HgSn4S2Te3 (#139) | PET-OMat-S (machine-learned potential) | volume 30 Å³ per atom
MoPt4 (#139) | PET-MAD-S 1.6 (machine-learned potential) | volume 15 Å³ per atom